1. bare RuAl(110), surface Ru atom (bonded to 6 Al and 4 Ru, and to C of the adsorbate; 0.1 Å above the adsorbate-free surface's top heavy atom) beside reacted COS (split into CO (on Ru) and S (on Al and Ru)), coverage 1.00 per nm²: RPBE ΔSCF on r²SCAN+rVV10 geometries (remark: its lab check passed, but had no case like this; other products may be lower) Ru 3d5/2 core-level shift with respect to the substrate line 0.57 eV